Computed values

harmonic transition-state theory on optB88-vdW//rev-vdW-DF2 predicts that the decomposition of chemisorbed or physisorbed CH2NH2 to surface-bound CHNH2 and H on N/Ti-terminated TiN(100) (remark: the same calculation in rev-vdW-DF2 missed its lab check on barriers) has a log10 of the forward rate constant in s⁻¹ (200 °C) of -2.8, a log10 of the forward rate constant in s⁻¹ (300 °C) of 0.1, a log10 of the forward rate constant in s⁻¹ (400 °C) of 2.0 and a log10 of the backward rate constant in s⁻¹ (300 °C, per site at unit coverages) of 10.9.
r2SCAN+rVV10 predicts that yttrium-doped Al0.83Sc0.17N, hexagonal BN-like polymorph with planarity enforced, 2.08% cation-site doping (fully relaxed, single Al39Sc8YN48 SQS) has a volume per cation site of 20.90 Å³ and a c/a ratio of 1.254.
PBE0-D3(BJ) on r2SCAN+rVV10 geometries gives the reaction Ta-O + NH3 → Ta-NH2 + H-O of one molecule with one Ta-O bond in a-Ta2O5 (for cleavage of one 2.04 Å bond selected for a low transition-state energy, where the attacked Ta has 6 O neighbors and the departing O has 2 Ta neighbors, with an Ta–O–Ta angle of 159°) (remark: a learned potential made the glass; the attacked bond doesn't fully break; a higher saddle may lie on the way) a computed gap of the cell at Γ (at the transition state) of 5.60 eV.
ωB97M-V//ωB97X-D3(BJ) gives the gas-phase dissociative ionization e⁻ + TaCl3(OiPr) → TaCl3 + OiPr⁺ (rearranged) + 2 e⁻ (remark: not checked against measurements; a ground state's spin is unsure; spin-contaminated) a thermochemical threshold energy at 0 K of 10.11 eV.
r2SCAN+rVV10 gives a substrate-free ZrO2 film with a thickness of 5 cation layers, cut parallel to the (001) plane of the polar Pca21 crystal (without surface passivation, polar axis along [001], surfaces designated by the film's polarization as cut) (remark: not checked against measurements; the film left that phase as it relaxed, and what it became depends on the search) a mean bond length in cation layer 1 (counted from the polarization's positive face) of 2.065 Å, a mean bond length in cation layer 2 (counted from the polarization's positive face) of 2.127 Å, a mean bond length in cation layer 3 (counted from the polarization's positive face) of 2.141 Å, a mean bond length in cation layer 4 (counted from the polarization's positive face) of 2.143 Å and a mean bond length in cation layer 5 (counted from the polarization's positive face) of 2.055 Å.
scalar-relativistic MP2 predicts that an isolated pair of neutral Al and Ba atoms (lowest electronic state found, head-on collision, by centre-of-mass energy) (remark: not checked against measurements) has a distance of closest approach (at 1 eV) of 2.426 Å, a distance of closest approach (at 3 eV) of 2.141 Å, a distance of closest approach (at 10 eV) of 1.775 Å, a distance of closest approach (at 30 eV) of 1.457 Å, a distance of closest approach (at 100 eV) of 1.103 Å and a distance of closest approach (at 300 eV) of 0.803 Å.
scalar-relativistic ωB97M-V predicts that an isolated pair of neutral Br and Zr atoms (lowest electronic state found, spin-unrestricted) (remark: unlike r2SCAN's) has a net number of unpaired spins (0.45 Å apart) of 1 and a net number of unpaired spins (1.4 Å apart) of 1.
HSE06 hybrid DFT predicts that low-density amorphous InGaZnO4 (5.24 g/cm³) with one O atom replaced by Cl (site: O, original coordination: 2 Zn (2.02, 2.04 Å) + 2 In (2.22, 2.23 Å), Fermi level: CBM, reference states: ½Cl2 and ½O2) (remark: a learned potential made the glass; not checked against measurements; one site in one model) has a formation energy (charge +1) of 1.19 eV and a formation energy (charge -1) of 2.42 eV.
HSE06 hybrid DFT gives an interstitial rhodium atom in Si (charge 0, spin 1/2, about C2v symmetry, nucleus: Si with 4 Si at 2.34 to 2.36 Å, 4.84 Å from the atom with the most spin, mean of 2 alike) (remark: sensitive to the k-mesh) a net spin on the atom (in its Voronoi cell) of -0.001 electrons, a net s spin on the atom (in its PAW sphere) of -0.001 electrons and a net p spin on the atom (in its PAW sphere) of -0.001 electrons.
harmonic transition-state theory on optB88-vdW//rev-vdW-DF2 gives the reaction Ru(cyclo[CH2CHCHCHCHCH])* → Ru* + cyclo[CH2CHCHCHCHCH]* on Ru(10-15) (remark: the same calculation in rev-vdW-DF2 missed its lab check on barriers; DFT didn't follow the whole path) a log10 of the forward rate constant in s⁻¹ (200 °C) of 1.3, a log10 of the forward rate constant in s⁻¹ (300 °C) of 3.3, a log10 of the forward rate constant in s⁻¹ (400 °C) of 4.6 and a log10 of the backward rate constant in s⁻¹ (300 °C, per site at unit coverages) of 3.1.
ωB97X-D3(BJ) gives gaseous SiHMe2 (name: hydridodimethylsilicon) a Hirshfeld charge on the Si atom of 0.25 e, a Hirshfeld charge on the lone H on the central Si of -0.08 e, a Hirshfeld charge on each methyl ligand of -0.09 e, a Hirshfeld spin population on the Si atom of 0.78, a Hirshfeld spin population on the lone H on the central Si of 0.05 and a Hirshfeld spin population on each methyl ligand of 0.09.
PBEsol (partly with r2SCAN force constants) + T-matrix and Boltzmann transport gives an interstitial hydrogen atom in zinc-blende AlP in F-43m, #216 (1E20 defects/cc, defect charge +1, free-carrier scattering off) (remark: the same calculation in r2SCAN missed its lab check on dopants that give free carriers; the defect's scattering is probably a little low; rough, as an atom is too loosely held to be harmonic; rough, as it relaxed to another structure than r2SCAN's; that move may be an artifact of one k-point) a lattice thermal conductivity at 200 K of 48.2 W/(m K), a lattice thermal conductivity at 400 K of 28.1 W/(m K) and a lattice thermal conductivity at 600 K of 20.0 W/(m K).
harmonic transition-state theory on optB88-vdW//rev-vdW-DF2 predicts that the reaction Al(CH3CH(CH2)CH3)2(Cp)* → Al(CH3CH(CH2)CH3)(Cp)* + CH3CH(CH2)CH3* on Al-terminated θ-CuAl2(001) (remark: the same calculation in rev-vdW-DF2 missed its lab check on barriers; a bond is so stretched that an adsorbate may be little more than its pieces) has a log10 of the backward rate constant in s⁻¹ (300 °C, per site at unit coverages) of 8.1.
RPBE//r2SCAN+rVV10 predicts that the etch reaction NiCl2(s) + TMEDA(g) → NiCl2(TMEDA)(g) (TMEDA = tetramethylethylenediamine) of NiCl2 in its bulk form in R-3m (remark: only r2SCAN+rVV10 has a lab check's verdict) has an overall reaction energy per atom removed of -0.39 eV.
r2SCAN+rVV10 gives the (2×1) O/Mo(110) surface (1/2 ML O in 3-fold hollows) with an additional 3.6 adsorbed F per nm² (lateral cell area of 1.12 nm²) a number of broken back bonds in the cell of 0.0.
r2SCAN+rVV10 gives Bi_W in free-standing monolayer 2H-WS2 (remark: not checked against measurements) a formation energy when neutral (from solid Bi and bcc W) of 6.46 eV.
HSE06-D3//r2SCAN+rVV10 predicts that acetylacetone (enol) adsorbed on α-cristobalite SiO2(101) with 4.9 single silanols per nm² (not dissociated, surface concentration 0.61E14 cm-2) (remark: the same calculation in r2SCAN+rVV10 missed its lab check) has an adsorption energy (negative if bound) of -1.06 eV.
r2SCAN+rVV10 gives the reaction N-H* + SiH3(NiPr2) → N-SiH2(NiPr2)* + H2 (first ligand exchange) on (0001) face of β-Si3N4 bearing 6.0 NH2 and 6.0 NH per 100 Å² (periodic cell with a 1.50 nm² cross section) a length of the new Si-N bond in the product of 1.70 Å.
ωB97X-D3(BJ) predicts that gaseous VCl (name: vanadium monochloride) has a Hirshfeld charge on the V atom of 0.33 e, a Hirshfeld charge on the Cl atom of -0.33 e, a Hirshfeld spin population on the V atom of 3.91 and a Hirshfeld spin population on the Cl atom of 0.09.
ωB97M-V//ωB97X-D3(BJ) predicts that the gas-phase dissociation Ge(NHMe)(NEtMe)⁻ → Ge(NHMe) + NEtMe⁻ (remark: not checked against measurements; the ion is at best metastable) has a dissociation energy at 0 K of 2.23 eV.
r2SCAN meta-GGA gives cleavage along a (10-10) plane decorated with H interstitials in AlN in P63mc, #186 (wurtzite (B4), planar density of H: 1.62 at./nm² (1 per 4 planar primitive cells), electrically neutral cell, cut through the 1.79 Å interlayer gap, termination: Al and N on both sides, H on the relaxed post-cleavage surface) a Bader charge of H of 0.38 e, a shortest H-N distance of 1.021 Å, a height of H above the outermost host atom of 0.84 Å and a magnetic moment of H of 0.00 μB.
r2SCAN+rVV10 gives antipolar orthorhombic (Pbca) Hf0.5Zr0.5O2 with Gd on 12.5% of the cation sites and Nb on 12.5% of the cation sites (stress-free, one quasi-random Hf12Zr12Gd4Nb4O64 cell) (remark: not checked against measurements) a shortest edge of the pseudocubic cell of 5.040 Å, a middle edge of the pseudocubic cell of 5.098 Å and a longest edge of the pseudocubic cell of 5.258 Å.
r2SCAN+rVV10 gives the etch step *HfCl2 + *O + HF(g) + HF(g) → *HfCl2-F + *O-H + HF(g) (HF splitting its H-F bond over HfCl2 and O, with a second HF as the proton's relay) on chlorinated monoclinic HfO2(-111), with 2.3 terminal Cl and 6.9 bridging Cl per nm² (at a site where one Hf atom starts bonded to O at 1.98, O at 2.03, O at 2.06, O at 2.17, O at 2.31, Cl at 2.42, Cl at 2.73 Å, 1.31 nm² cell) (remark: includes the strain of a crowded layer) a length of the new Hf-F bond in the product of 2.24 Å and a length of the new O-H bond in the product of 0.98 Å.
r2SCAN meta-GGA predicts that interstitial H near the interface of HfO2/SiO2 on Si0.75Ge0.25(001) strained to Si (0.7 Å into the amorphous SiO2 from interface 4, the lower (001) face of Si0.75Ge0.25 against SiO2, bonded to 1 O at charge +1, bonded to 1 Si at charge -1) (remark: one site in one model; one charge is only metastable; the defect moves or rebonds away from this site; its depth differs with its charge; the same calculation in HSE06 missed its lab check) has a transition level above valence band of Si0.75Ge0.25 (+1/0) of 0.77 eV.
r2SCAN+rVV10 gives Ni_5 on ML 1T-HfS2 (lowest-energy 3D or upright configuration) a shortest Ni-Ni distance within the cluster of 2.28 Å, a shortest distance to a surface S atom of 2.08 Å, a net Bader charge on the cluster of 0.75 e, a net Hirshfeld spin moment on the cluster of 2.1 μB and an adhesion energy against the free cluster frozen in this shape (positive if bound) of 8.74 eV.
CCSD(T)//PBE0-D3(BJ) predicts that the gas-phase reaction TiCl2(NH2)2 → TiCl2(NH2) + NH2 (remark: not checked against measurements) has a bond dissociation enthalpy at 298 K of 343.1 kJ/mol.
RPBE on r2SCAN+rVV10 geometries predicts that a single Fe adatom on free-standing graphene containing a reconstructed V2(555-777) divacancy (remark: not checked against measurements; assumes that the spin changes freely) has a barrier to pass through the sheet from where it lands of 2.19 eV.
PBE0-D3(BJ)//ωB97X-D3(BJ) predicts that the OsF3⁺ + F + 2e⁻ channel in electron ionization of gaseous OsF4 (remark: not checked against measurements; a ground state's spin is unsure) has a thermochemical threshold energy at 0 K of 13.96 eV.
r2SCAN-D4//ωB97X-D3(BJ) gives gaseous Zn(OtBu) (name: (tert-butoxo)zinc) (remark: not checked against measurements) a vertical ionization energy of 8.16 eV, a vertical electron affinity of 1.41 eV, an adiabatic electron affinity of 1.60 eV and an anion vertical detachment energy of 1.84 eV.
HSE06 on r2SCAN geometries gives a Zn atom (bonded to 4 O; 3.63 Å from the defect) at an O vacancy (charge 0; the missing O was bonded to 1 In, 1 Ga and 2 Zn; nearest metals Ga at 1.8 Å, Zn at 1.9 Å, Zn at 2.4 Å, In at 2.5 Å and In at 3.4 Å) in In-Ga-Zn oxide (amorphous, 3:1:2 metal atomic ratio) (remark: such values missed their lab check; a learned potential made the glass) a quadrupole coupling C_Q of ⁶⁷Zn of -4.9 MHz.
r2SCAN + SOC + Boltzmann transport with a constant mean free path gives La2Al3Ge4 in Cmce, #64 (geometry optimized at the r²SCAN level, axis convention a < c < b) (remark: not checked against measurements) a transverse orbital magnetoresistance Δρ/ρ (averaged over three axes, with field times mean free path at 100 T nm) of 3.0 %, a transverse orbital magnetoresistance Δρ/ρ (averaged over three axes, with field times mean free path at 1000 T nm) of 63 %, a longitudinal orbital magnetoresistance Δρ/ρ (averaged over three axes, with field times mean free path at 100 T nm) of 1.2 % and a longitudinal orbital magnetoresistance Δρ/ρ (averaged over three axes, with field times mean free path at 1000 T nm) of 20 %.
r2SCAN meta-GGA gives F on O's site next to interstitial H in HfZrO4 in Pc (polar orthorhombic phase, Hf and Zr in alternate (001) planes, charge 0, at a 3-fold site of O, C1 symmetry, local vibrational mode: the 2nd highest of 3) a harmonic wavenumber of 1218 cm-1, a harmonic wavenumber (96-site cell, one k-point) of 1200 cm-1 and a harmonic wavenumber (D in place of the defect's H) of 889 cm-1.